First-principles data

Task: estimate the HISS result for N_O-H complex near the a-HfO2/a-InGaZn4O7 interface (distance from interface 1 into the amorphous InGaZn4O7: 0.5 Å) (remark: one site in one model; the passivant doesn't stay bonded at the defect; includes a wider rearrangement of the stack; its depth differs with its charge; the same calculation in HSE06 missed its lab check).
Answer: thermodynamic charge-state transition energy (+3/+2) measured from the valence band top of amorphous InGaZn4O7 2.28 eV and thermodynamic charge-state transition energy (+3/0) measured from the valence band top of amorphous InGaZn4O7 2.22 eV

Task: estimate the r2SCAN result for a Ga atom (bonded to 4 O; 3.97 Å from the defect) at an O vacancy holding one H (charge +1; as H on metal; the missing O was bonded to 1 In and 2 Ga; nearest metals Ga at 1.9 Å, In at 2.1 Å, Ga at 2.4 Å, Zn at 2.8 Å and In at 3.6 Å) in amorphous indium gallium zinc oxide with an atomic ratio of In:Ga:Zn = 1:2:1 (remark: such values missed their lab check; a learned potential made the glass).
Answer: ⁷¹Ga quadrupolar coupling constant C_Q -17.2 MHz and EFG asymmetry parameter η 0.76

Q: What does harmonic transition-state theory on rev-vdW-DF2 give for dissociation of adsorbed Pt(cyclo[CCHCHCHCH]) into Pt* and cyclo[CCHCHCHCH]* on Pt(111) (remark: this method missed its lab check on barriers; the saddle has no imaginary mode on a rigid slab)?
A: The lg(k_rev/s⁻¹) at 300 °C, site-normalised, unit coverages is 10.4.

Task: estimate the HSE06 result for an O vacancy with 2 N in place of 2 O beside it near the interface of Al2O3 on Al0.25Ga0.75N(0001) (0.8 Å into amorphous Al2O3 from interface 1 (Ga face, (0001), of Al0.25Ga0.75N)) (remark: one site in one model).
Answer: net magnetic moment (spin only) in charge state +1 1 μ_B and largest local magnetic moment by Hirshfeld analysis, on N, charge state +1 0.78 μ_B

Q: What does r²SCAN+rVV10 give for the band of the C-C stretch of CH bonded to two C (mixed with the bend of CH bonded to two C; the highest in wavenumber of 3 such; 2 modes per cell) at the reacting site after the step aniline → NHPh* + H* (aniline dissociates at a bond to H) on bare Cu(111) (0.9 nm² cell) (remark: the product may have lower forms)?
A: The relative weight of the specified vibration in the band is 62 %.

Task: estimate the optB88-vdW//rev-vdW-DF2 result for HCO adsorbed on the Si-terminated Mo5Si3(110) surface (remark: the same calculation in rev-vdW-DF2 missed its lab check).
Answer: formation energy referenced to gas-phase CH4, H2O and H2 1.15 eV

Q: What does ωB97M-V/SMD//B3LYP-D4 give for the aqueous oxidation of the Si-Si bond of SiF3-SiH2CH3 (a cluster model of carbon-doped silicon) by peracetic acid (3 further explicit waters, etchant at 1 mol/L, multistep oxidation) (remark: this method missed its lab check)?
A: The electronic part (gas phase) of the Gibbs activation barrier at 25 °C is 13.8 kJ mol⁻¹, the continuum solvation contribution to the Gibbs energy of activation at 25 °C is -16.5 kJ mol⁻¹, the zero-point vibrational energy (ZPVE) contribution to the Gibbs energy of activation at 25 °C is 3.2 kJ mol⁻¹, the thermal enthalpy component of the free energy barrier at 25 °C is -1.0 kJ mol⁻¹ and the −TΔS contribution to ΔG‡ at 25 °C is 56.5 kJ mol⁻¹.

Task: estimate the r2SCAN result for the B_Ga-Sc_Ga complex in wurtzite gallium mononitride (charge +1, Cs symmetry, local vibrational mode: the 8th highest of 8, in a phonon gap).
Answer: fraction of the mode's kinetic energy on an N atom 1.53 Å from the defect's B (larger fraction of 2 such atoms) 0.25, fraction of the mode's kinetic energy on an N atom 1.53 Å from the defect's B (smaller fraction of 2 such atoms) 0.25, mode kinetic energy fraction on the defect B 0.19 and normalized kinetic energy distribution (KED) weight in the mode for a neighboring N atom 1.49 Å away from the defect's B 0.12

Q: What does RPBE//rev-vdW-DF2 give for H loss from cyclo[CCHCH2CHCHCHCHCH]* to the surface, giving cyclo[CCCH2CHCHCHCHCH]* + H*, on Rh(100) (remark: not checked against measurements)?
A: The energy of reaction with all species adsorbed separately is -0.04 eV.

Task: estimate the r²SCAN on r²SCAN+rVV10 geometries result for a surface O atom (bonded to 3 Hf; 3.1 Å below the adsorbate-free surface's top heavy atom) beside intact adsorbed Si(OEt)4 on fluorinated m-HfO2(-111) slab with 18.3 F atoms per nm² of surface (coverage 0.76 × 10¹⁴ cm⁻²) (remark: the surface is metastable, as it has a lower form; a bond of the surface opens).
Answer: Bader effective charge of oxygen in the ground state -1.26 e and Bader charge of O with the core hole (hole charge included) -0.76 e

Task: estimate the r2SCAN result for an O atom (bonded to 3 Ga at 1.82 to 1.95 Å) in amorphous In-Ga-O with In:Ga = 1:2 (no defects, quench #7) (remark: such values missed their lab check; a learned potential made the glass).
Answer: ¹⁷O quadrupole coupling C_Q (eQV_zz/h) 5.43 MHz and EFG asymmetry parameter η 0.43

Task: estimate the PBEsol on HSE06 geometries result for the B_C-P_Si complex in 4H-carborundum (4H polytype, charge +1, spin 1/2, on the quasi-cubic site of C and the quasi-cubic site of Si, about C1 symmetry, nucleus: Si with 3 C at 1.88 to 1.90 Å and 1 B at 1.95 Å, 1.95 Å from the atom with the most spin) (remark: the isotropic part lacks core polarization).
Answer: isotropic hyperfine constant a(²⁹Si) 11.4 MHz and anisotropic ²⁹Si hyperfine constant b (A∥ = a + 2b) 0.34 MHz